compound	symmetry	functional	ΔH_f [eV per atom]
ordered Ta0.5Nb0.5VO5	Amm2	HSE06	-2.51
zirconium tin platinum selenide (ZrSnPt3Se10)	P3m1	rVV10	-0.53
intermetallic AgTaNb2W4	C2/m	r2SCAN	0.23
strontium silver selenide (Sr2Ag2Se3)	C2/m	N12	-1.04